Q: What does DFT-r2SCAN give for β-Ge$_3$N$_4$ in P6$_3$/m, hexagonal (at 600 K)?
A: The κ$_{ph}$ is 28 W m-1 K-1, the monoisotopic lattice thermal conductivity is 30 W m-1 K-1, the lattice contribution to the thermal conductivity with 100 nm grains is 18 W m-1 K-1, the thermal diffusivity α (lattice only) is 9.6 mm²/s, the constant-volume volumetric heat capacity ρc_v is 2.94 MJ/(m³ K) and the heat-capacity-weighted phonon–phonon linewidth in per cent of frequency is 0.56.

Task: estimate the DFT-r2SCAN result for TmBi2O4Br in P4/mmm (at 600 K).
Answer: lattice contribution to the thermal conductivity parallel to a 4.2 W m-1 K-1, κ$_{lat}$ (b axis) 4.2 W m-1 K-1 and κ$_{lat}$ (c axis) 0.75 W m-1 K-1

Task: estimate the r2SCAN+U result for AlCrO$_3$ in R$\bar{3}$, rhombohedral (at 600 K).
Answer: κ$_{ph}$ 14 W m-1 K-1, monoisotopic lattice thermal conductivity 14 W m-1 K-1, lattice contribution to the thermal conductivity with 100 nm grains 9.7 W m-1 K-1, thermal diffusivity α (lattice only) 3.4 mm²/s, constant-volume volumetric heat capacity ρc_v 4.07 MJ/(m³ K) and heat-capacity-weighted phonon–phonon linewidth in per cent of frequency 1.5

Task: estimate the DFT-r2SCAN result for Co2MnGe in Fm-3m (at 600 K) (remark: metallic, and in good metals electrons carry most of the heat; by PBEsol, their part is 67 W/(m K) at 300 K; the lattice part leaves out scattering by electrons, so may be too high).
Answer: κ$_{ph}$ 14 W m-1 K-1, monoisotopic lattice thermal conductivity 15 W m-1 K-1, lattice contribution to the thermal conductivity with 100 nm grains 12 W m-1 K-1, thermal diffusivity α (lattice only) 4.1 mm²/s, constant-volume volumetric heat capacity ρc_v 3.52 MJ/(m³ K) and heat-capacity-weighted phonon–phonon linewidth in per cent of frequency 0.91

Q: What does DFT-r2SCAN give for Mg$_2$SSe in R$\bar{3}$m, rhombohedral (at 300 K)?
A: The lattice contribution to the thermal conductivity parallel to a is 5.6 W m-1 K-1, the κ$_{lat}$ (b axis) is 5.6 W m-1 K-1 and the κ$_{lat}$ (c axis) is 5.5 W m-1 K-1.

Q: What does DFT-r2SCAN give for Lu2Si2O7 in C2/m (at 600 K)?
A: The lattice contribution to the thermal conductivity parallel to a is 5.2 W m-1 K-1, the κ$_{lat}$ (b axis) is 3.4 W m-1 K-1 and the κ$_{lat}$ (c axis) is 4.4 W m-1 K-1.

Q: What does r2SCAN+U give for FMnO in C2/m, monoclinic (at 300 K)?
A: The κ$_{ph}$ is 16 W m-1 K-1, the monoisotopic lattice thermal conductivity is 16 W m-1 K-1, the lattice contribution to the thermal conductivity with 100 nm grains is 11 W m-1 K-1, the thermal diffusivity α (lattice only) is 5.4 mm²/s, the constant-volume volumetric heat capacity ρc_v is 2.92 MJ/(m³ K) and the heat-capacity-weighted phonon–phonon linewidth in per cent of frequency is 1.7.

Q: What does DFT-r2SCAN give for BLiO$_5$U in P2$_1$/c, monoclinic (at 600 K)?
A: The κ$_{ph}$ is 1.7 W m-1 K-1, the monoisotopic lattice thermal conductivity is 1.7 W m-1 K-1, the lattice contribution to the thermal conductivity with 100 nm grains is 1.4 W m-1 K-1, the thermal diffusivity α (lattice only) is 0.58 mm²/s, the constant-volume volumetric heat capacity ρc_v is 2.88 MJ/(m³ K) and the heat-capacity-weighted phonon–phonon linewidth in per cent of frequency is 6.8.

Task: estimate the r2SCAN+rVV10 result for BaLiSb in P6$_3$/mmc, hexagonal (at 600 K).
Answer: lattice contribution to the thermal conductivity parallel to a 1.6 W m-1 K-1, κ$_{lat}$ (b axis) 1.6 W m-1 K-1 and κ$_{lat}$ (c axis) 1.5 W m-1 K-1

Q: What does r2SCAN+U give for CsF$_4$Mn in P4/n, tetragonal (at 300 K)?
A: The κ$_{ph}$ is 0.93 W m-1 K-1, the monoisotopic lattice thermal conductivity is 0.93 W m-1 K-1, the lattice contribution to the thermal conductivity with 100 nm grains is 0.90 W m-1 K-1, the thermal diffusivity α (lattice only) is 0.44 mm²/s, the constant-volume volumetric heat capacity ρc_v is 2.14 MJ/(m³ K) and the heat-capacity-weighted phonon–phonon linewidth in per cent of frequency is 6.6.

Q: What does DFT-r2SCAN give for Li$_4$P$_2$Sr in R$\bar{3}$m, rhombohedral (at 600 K)?
A: The κ$_{ph}$ is 1.9 W m-1 K-1, the monoisotopic lattice thermal conductivity is 1.9 W m-1 K-1, the lattice contribution to the thermal conductivity with 100 nm grains is 1.6 W m-1 K-1, the thermal diffusivity α (lattice only) is 0.86 mm²/s, the constant-volume volumetric heat capacity ρc_v is 2.23 MJ/(m³ K) and the heat-capacity-weighted phonon–phonon linewidth in per cent of frequency is 5.2.

Task: estimate the r2SCAN+U result for AsFeO$_4$ in P$\bar{1}$, triclinic (at 300 K).
Answer: κ$_{ph}$ 9.0 W m-1 K-1, monoisotopic lattice thermal conductivity 9.0 W m-1 K-1, lattice contribution to the thermal conductivity with 100 nm grains 5.7 W m-1 K-1, thermal diffusivity α (lattice only) 4.1 mm²/s, constant-volume volumetric heat capacity ρc_v 2.17 MJ/(m³ K) and heat-capacity-weighted phonon–phonon linewidth in per cent of frequency 1.7

Task: estimate the DFT-r2SCAN result for Bi$_2$Ni$_4$Sb$_2$Ti$_3$ in I$\bar{4}$2m, tetragonal (at 300 K).
Answer: lattice contribution to the thermal conductivity parallel to a 8.3 W m-1 K-1, κ$_{lat}$ (b axis) 8.3 W m-1 K-1 and κ$_{lat}$ (c axis) 7.8 W m-1 K-1

Q: What does r2SCAN+U give for LaNiO$_4$ in P$\bar{1}$, triclinic (at 300 K)?
A: The lattice contribution to the thermal conductivity parallel to a is 7.5 W m-1 K-1, the κ$_{lat}$ (b axis) is 7.0 W m-1 K-1 and the κ$_{lat}$ (c axis) is 5.5 W m-1 K-1.

Q: What does r2SCAN+rVV10 give for GePS in Pnna, orthorhombic (at 600 K)?
A: The lattice contribution to the thermal conductivity parallel to a is 4.8 W m-1 K-1, the κ$_{lat}$ (b axis) is 5.5 W m-1 K-1 and the κ$_{lat}$ (c axis) is 0.64 W m-1 K-1.

Q: What does DFT-r2SCAN give for YGeF7 in P21 (at 300 K)?
A: The κ$_{ph}$ is 1.7 W m-1 K-1, the monoisotopic lattice thermal conductivity is 1.7 W m-1 K-1, the lattice contribution to the thermal conductivity with 100 nm grains is 1.5 W m-1 K-1, the thermal diffusivity α (lattice only) is 0.66 mm²/s, the constant-volume volumetric heat capacity ρc_v is 2.53 MJ/(m³ K) and the heat-capacity-weighted phonon–phonon linewidth in per cent of frequency is 3.6.

Q: What does DFT-r2SCAN give for AuPO4 in C2/c (at 600 K)?
A: The lattice contribution to the thermal conductivity parallel to a is 6.9 W m-1 K-1, the κ$_{lat}$ (b axis) is 2.4 W m-1 K-1 and the κ$_{lat}$ (c axis) is 5.8 W m-1 K-1.

Q: What does r2SCAN+rVV10 give for Ni$_3$P$_2$Se$_8$ in P$\bar{3}$m1, trigonal (at 300 K)?
A: The lattice contribution to the thermal conductivity parallel to a is 1.9 W m-1 K-1, the κ$_{lat}$ (b axis) is 1.9 W m-1 K-1 and the κ$_{lat}$ (c axis) is 1.4 W m-1 K-1.

Task: estimate the DFT-r2SCAN result for NaNbO$_6$Sr$_3$ in R$\bar{3}$c, rhombohedral (at 300 K).
Answer: κ$_{ph}$ 3.9 W m-1 K-1, monoisotopic lattice thermal conductivity 3.9 W m-1 K-1, lattice contribution to the thermal conductivity with 100 nm grains 2.8 W m-1 K-1, thermal diffusivity α (lattice only) 1.6 mm²/s, constant-volume volumetric heat capacity ρc_v 2.38 MJ/(m³ K) and heat-capacity-weighted phonon–phonon linewidth in per cent of frequency 2.6

Task: estimate the DFT-r2SCAN result for MoN in P6$_3$/mmc, hexagonal (at 600 K) (remark: metallic, and in good metals electrons carry most of the heat; by r2SCAN, their part is 39 W/(m K) at 300 K; the lattice part leaves out scattering by electrons, so may be too high).
Answer: lattice contribution to the thermal conductivity parallel to a 13 W m-1 K-1, κ$_{lat}$ (b axis) 13 W m-1 K-1 and κ$_{lat}$ (c axis) 9.6 W m-1 K-1

Task: estimate the DFT-r2SCAN result for Fe2Co3Ge in P-3m1 (at 600 K) (remark: metallic, and in good metals electrons carry most of the heat; the lattice part leaves out scattering by electrons, so may be too high).
Answer: κ$_{ph}$ 14 W m-1 K-1, monoisotopic lattice thermal conductivity 14 W m-1 K-1, lattice contribution to the thermal conductivity with 100 nm grains 12 W m-1 K-1, thermal diffusivity α (lattice only) 4.0 mm²/s, constant-volume volumetric heat capacity ρc_v 3.49 MJ/(m³ K) and heat-capacity-weighted phonon–phonon linewidth in per cent of frequency 0.82

Measurements on Fe2O3 (hematite, R-3c) find a thermal conductivity of 11.28 W/(m K) (293 K).
Task: estimate the r2SCAN+U result for Fe$_2$O$_3$ in Pna2$_1$, orthorhombic (at 300 K).
Answer: κ$_{ph}$ 3.9 W m-1 K-1, monoisotopic lattice thermal conductivity 3.9 W m-1 K-1, lattice contribution to the thermal conductivity with 100 nm grains 3.0 W m-1 K-1, thermal diffusivity α (lattice only) 1.3 mm²/s, constant-volume volumetric heat capacity ρc_v 2.97 MJ/(m³ K) and heat-capacity-weighted phonon–phonon linewidth in per cent of frequency 2.3

Task: estimate the DFT-r2SCAN result for Sm3CuSiS7 in P63 (at 300 K).
Answer: lattice contribution to the thermal conductivity parallel to a 2.2 W m-1 K-1, κ$_{lat}$ (b axis) 2.2 W m-1 K-1 and κ$_{lat}$ (c axis) 3.0 W m-1 K-1

Task: estimate the DFT-r2SCAN result for GaN$_5$Sr$_6$ in P6$_3$/mcm, hexagonal (at 600 K).
Answer: κ$_{ph}$ 1.8 W m-1 K-1, monoisotopic lattice thermal conductivity 1.8 W m-1 K-1, lattice contribution to the thermal conductivity with 100 nm grains 1.6 W m-1 K-1, thermal diffusivity α (lattice only) 0.95 mm²/s, constant-volume volumetric heat capacity ρc_v 1.92 MJ/(m³ K) and heat-capacity-weighted phonon–phonon linewidth in per cent of frequency 6.7

Task: estimate the DFT-r2SCAN result for Mg$_2$O$_4$Sn in Pbam, orthorhombic (at 300 K).
Answer: lattice contribution to the thermal conductivity parallel to a 9.0 W m-1 K-1, κ$_{lat}$ (b axis) 9.0 W m-1 K-1 and κ$_{lat}$ (c axis) 13 W m-1 K-1

Q: What does DFT-r2SCAN give for Ca$_3$In$_2$P$_4$ in Pnnm, orthorhombic (at 600 K)?
A: The lattice contribution to the thermal conductivity parallel to a is 0.75 W m-1 K-1, the κ$_{lat}$ (b axis) is 0.73 W m-1 K-1 and the κ$_{lat}$ (c axis) is 1.3 W m-1 K-1.

Task: estimate the DFT-r2SCAN result for BaPdO2 in Cmcm (at 600 K).
Answer: lattice contribution to the thermal conductivity parallel to a 2.0 W m-1 K-1, κ$_{lat}$ (b axis) 2.8 W m-1 K-1 and κ$_{lat}$ (c axis) 5.7 W m-1 K-1

Task: estimate the r2SCAN+rVV10 result for Ag$_2$As$_2$BaCa in P$\bar{3}$m1, trigonal (at 300 K).
Answer: lattice contribution to the thermal conductivity parallel to a 2.2 W m-1 K-1, κ$_{lat}$ (b axis) 2.2 W m-1 K-1 and κ$_{lat}$ (c axis) 1.4 W m-1 K-1

Q: What does r2SCAN+rVV10 give for BaS$_2$ in I4/mcm, tetragonal (at 300 K)?
A: The κ$_{ph}$ is 3.2 W m-1 K-1, the monoisotopic lattice thermal conductivity is 3.2 W m-1 K-1, the lattice contribution to the thermal conductivity with 100 nm grains is 2.2 W m-1 K-1, the thermal diffusivity α (lattice only) is 2.3 mm²/s, the constant-volume volumetric heat capacity ρc_v is 1.41 MJ/(m³ K) and the heat-capacity-weighted phonon–phonon linewidth in per cent of frequency is 2.5.

Q: What does DFT-r2SCAN give for Mg2ZnMoN4 in I-42m (at 600 K)?
A: The lattice contribution to the thermal conductivity parallel to a is 14 W m-1 K-1, the κ$_{lat}$ (b axis) is 14 W m-1 K-1 and the κ$_{lat}$ (c axis) is 9.7 W m-1 K-1.

Task: estimate the DFT-r2SCAN result for LaSb5O12 in R-3m (at 600 K).
Answer: κ$_{ph}$ 2.8 W m-1 K-1, monoisotopic lattice thermal conductivity 2.8 W m-1 K-1, lattice contribution to the thermal conductivity with 100 nm grains 2.2 W m-1 K-1, thermal diffusivity α (lattice only) 1.0 mm²/s, constant-volume volumetric heat capacity ρc_v 2.70 MJ/(m³ K) and heat-capacity-weighted phonon–phonon linewidth in per cent of frequency 3.3

Q: What does DFT-r2SCAN give for InZr3F15 in R-3c (at 300 K)?
A: The lattice contribution to the thermal conductivity parallel to a is 2.3 W m-1 K-1, the κ$_{lat}$ (b axis) is 2.3 W m-1 K-1 and the κ$_{lat}$ (c axis) is 3.2 W m-1 K-1.